At the r2SCAN level, the 13 non-hydroxyl O atoms (those within 4 Å of the defect) at interstitial H (charge +1; as a hydroxyl; nearest metals Ga at 2.4 Å, Zn at 2.4 Å, In at 3.1 Å, Ga at 3.3 Å and Ga at 3.3 Å) in low-density amorphous structure of InGaZnO4 at 5.24 grams per cubic centimetre (remark: not checked against measurements; a learned potential made the glass; without the cell's charged background, about 0.2 eV higher per unit of positive charge) shows an average defect-induced change in the initial-state O 1s binding energy of the same atoms of 0.08 eV.
At the r2SCAN level, an extra Tl atom in hydrogenated amorphous silicon nitride (SiN:H) with 20% H (charge +1, mean over cells) (remark: the glass is a bond-switching model; the guest binds to a flaw of the glass in some cells) shows a Tl Bader charge, initial configuration of migration of 0.71 e, an initial-state total magnetic moment for migration of 0 μB, a Tl nearest-neighbor distance before migration of 2.58 Å and a strain energy of the amorphous host at the initial state of the hop of 0.51 eV.
According to HSE06 at r2SCAN's lattice, the H_i–O_i pair in zinc blende SiGe (an ordered alloy, charge -1, Cs symmetry, local vibrational mode: the highest of 8, mainly a stretch of Si-H) (remark: rough, as the stretch pulls hard on its neighbours) has a vibrational wavenumber in the harmonic approximation using a cell with 64 sites and a single k point of 1530 cm-1.
According to r2SCAN+rVV10//rev-vdW-DF2, the reaction Ti(CH3CH(CH3)O)4(g) + 27/11 Al(CH3)3(g) → TiAl(s) + 16/11 Al(CH3CH(CH3)O)(CH3)2(g) + 28/11 CH3CHCH2(g) + 7/11 CH3CCH(g) + 28/11 CO(g) + 147/22 H2(g) (remark: this method missed its lab check, putting depositions too far uphill) has a ΔEel for the reaction of 12.24 eV, a reaction Gibbs energy at 200 °C with all gaseous species at partial pressures of 1 bar of 4.19 eV, a reaction Gibbs energy at 300 °C with all gaseous species at partial pressures of 1 bar of 2.83 eV and a reaction Gibbs energy at 400 °C with all gaseous species at partial pressures of 1 bar of 1.46 eV.
At the r2SCAN+rVV10 level, restructured clean m-HfO2(001) after adsorption of 0.9 HBr molecules per nm² (periodic surface cell, 1.05 nm² in area) shows a change in vacuum level on surface modification, aligned to the potential in the slab interior of -0.28 eV.
According to r2SCAN, interstitial H near the a-SiO2/a-InGaZnO4 interface (site in a-SiO2 at 0.6 Å from interface no. 2, bound to 1 O in the +1 state and to 1 Si in the -1 state) (remark: one site in one model; one charge is only metastable; its depth differs with its charge; the same calculation in HSE06 missed its lab check) has a Fermi level above the amorphous InGaZnO4 VBM at which charge states +1 and -1 have equal formation energy of 2.37 eV.
According to r2SCAN, a Ga atom (neighbours O at 1.82, 1.84, 1.87 and 1.88 Å; nearest metal Ga at 2.91 Å; 4.51 Å from the defect) at an O vacancy (charge +1; the missing O was bonded to 4 Ga; nearest metals Ga at 1.7 Å, Ga at 2.1 Å, Ga at 2.2 Å, Ga at 2.3 Å and Ga at 3.3 Å) in amorphous Ga2O3 (remark: not checked against measurements; a learned potential made the glass; this method's Ga and In couplings were 30 to 70% too small in two measured radicals; the isotropic part lacks core polarization; this form is never the stable one in HSE06) has an isotropic hyperfine coupling a_iso of gallium-69 of 64.9 MHz, a smallest-magnitude principal value of the ⁶⁹Ga hyperfine tensor of 61.6 MHz, an intermediate-magnitude principal value of the ⁶⁹Ga hyperfine tensor of 61.8 MHz and a largest-magnitude principal value of the ⁶⁹Ga hyperfine tensor of 71.3 MHz.
According to ωB97M-V//ωB97X-D3(BJ), the gas-phase dissociative electron attachment e⁻ + Rh(CO)(PH3) → Rh(PH3)⁻ + CO (remark: not checked against measurements; a ground state's spin is unsure) has a minimum energy thermochemically required for the reaction at 0 K of 1.44 eV.